[DFT-r2SCAN] VNbY2O8 (I-4, no. 82) (remark: doubtful: the cell and its end members may not have kept one structure): energy of mixing ΔE_mix (reference states: YNbO4 and YVO4, both in space group I41/a) = 6.201 meV/atom